Computed values

* ordered Cd₀.₂Zn₀.₈S (Cm, no. 8), V_{Zn}× defect (site 4 of 4), 30-atom supercell, referenced to the pure elements: SevenNet-0+D3(BJ) (machine-learned potential) formation energy 3.45 eV
* SiGe (Imm2), (010) surface, 12.9 Å film, hydrogen-capped: DFT (PBEsol) ionization potential 4.35 eV
* Al₂Ni₂CoTi (112̄0) (P3m1, no. 156), film 8.2 angstroms in thickness: EAM (force field) surface energy 1.29 J/m2
* Zn₂CdTe₃ (P3m1, no. 156), Zn_{Cd}× defect, 24-atom supercell, referenced to the pure elements: DFT (PBEsol) formation energy -0.12 eV